cyclo[CH2CH2CH2CH2CH2CH] adsorbed on Mo/N-terminated β-Mo2N(001) / rev-vdW-DF2 / sum of net atomic Bader charges over the adsorbate: -0.42 e / Δφ on adsorption at 1.08 nm² per adsorbate: -0.48 eV / wavenumber of the stiffest harmonic adsorbate mode: 2984 1/cm
SiMe3(NMe2) adsorbed on bare RuO2(110), coverage 0.85 per nm², intact / r2SCAN+rVV10 (remark: the slab's magnetism is unchecked; the slab's magnetism is probably much exaggerated; at best metastable, as a reacted form is lower in r2SCAN+rVV10) / adsorbate charge state from Bader charge analysis (net charge, electron gain negative): 0.27 e / Δφ upon adsorption: -1.14 eV / absolute Hirshfeld spin moment of the adsorbate: 0.00 μB